First-principles data

According to DFT (r2SCAN), rhombohedral K2SnN6H12 (#148) has a m*_DOS (electrons) of 0.45 mₑ, an effective density of states at the conduction band edge at 300 K of 7.7e+18 cm^-3, an energy difference between the first and second conduction bands of 2.59 eV, an effective hole mass of 7.7 mₑ, a hole density-of-states effective mass of 12 mₑ and an effective density of states in the valence band at 300 K of 1.1e+21 cm^-3.